First-principles data

1. B6N3As2Sb (Cm): r2SCAN B-site bond distance averaged over the first neighbor shell 1.714 angstrom